{"compound": "Ga-doped polar orthorhombic ZrO2 (Pca2₁) with Ga on 6.25% of cation sites and charge-compensating vacancies on 1.56% of O sites", "system": "polar-phase (001) in-plane lattice, ε_∥ = +2%, this phase in its lowest-energy epitaxial orientation, single quasirandom Zr30Ga2O63 supercell", "method": "r2SCAN+rVV10", "average Bader charge of Ga [e]": 2.00, "average Bader charge of Zr [e]": 2.69, "average Bader charge of O [e]": -1.34}
{"compound": "layered hexagonal (held flat) GaN with Mg on 8.33% of the cation sites and Sn on 8.33% of the cation sites", "system": "stress-free, one quasi-random Ga40Mg4Sn4N48 cell", "method": "r2SCAN+rVV10", "average Bader charge of Ga [e]": 1.70, "average Bader charge of Mg [e]": 1.71, "average Bader charge of Sn [e]": 2.16, "average Bader charge of N [e]": -1.74}
{"compound": "B3-type GaN with cation-site occupancies of 4.17% Mg and 4.17% Ge", "system": "zero stress, one Ga44Mg2Ge2N48 special quasirandom structure (SQS)", "method": "r2SCAN+rVV10", "average Bader charge of Ga [e]": 1.65, "average Bader charge of Ge [e]": 2.06, "average Bader charge of Mg [e]": 1.69, "average Bader charge of N [e]": -1.67}
{"compound": "rock salt GaN with Cr on 8.33% of the cation sites", "system": "stress-free, one quasi-random Ga44Cr4N48 cell", "method": "r2SCAN+rVV10", "remark": "an electronic state is unsure", "average Bader charge of Ga [e]": 1.76, "average Bader charge of Cr [e]": 1.63, "average Bader charge of N [e]": -1.75}